V5Ag in Cmmm
functional: SOGGA11
volume: 14.8 Å³ per atom

Hf3As4 in I-43d
functional: SG4
volume: 18.4 Å³ per atom

GeSiC in P3m1, at 3 GPa
functional: r2SCAN meta-GGA
volume: 13.7 Å³ per atom

LaAgZn2 in Fm-3m
functional: GGA-PBEsol
volume: 19.9 Å³ per atom